When CrRh$_3$ (Pmmn, orthorhombic) is calculated with r²SCAN, the occupation n_3d per Cr atom is 4.9, the centre of gravity of the occupied Cr 3d states with respect to the Fermi energy is -2.25 eV, the occupation n_4d per Rh atom is 8.2 and the centre of gravity of the occupied Rh 4d states with respect to the Fermi energy is -3.18 eV.